Calculated properties

crystal  symmetry  case  theory  remark  ionization potential (IP) [eV]
rhombohedral B5P2AsSb2  R3m, no. 160  (11-20) face, film thickness 3.4 Å  r2SCAN  -  5.61
rhombohedral LaCaAsSe  R3m, no. 160  (11-20) face, film thickness 8.6 Å  BEEF-vdW  -  4.16
perovskite CrInO3  -  (001) face, film thickness 7.7 Å  r²SCAN+rVV10  not the ground state  5.18
CuAsSe2  -  slab cut parallel to the (100) plane, slab thickness of about 8 Å, surface indexed in the ordered cell  HISS  -  5.59
trigonal GaB2P2Sb  P3m1, no. 156  (11-20) face, film thickness 9.0 Å  r²SCAN+D4  -  4.99
trigonal Al2AsSb  P3m1, no. 156  (11-20) face, film thickness 10.4 Å  r²SCAN+D3(BJ)+SOC  -  5.15
GaInSSe  -  Pb-for-Ga substitution in a sheet, 1/9 substitution  r²SCAN+rVV10  -  5.39
monoclinic AlInCu2S2Se2  C2, no. 5  (100) face, film thickness 5.5 Å  r2SCAN  -  5.10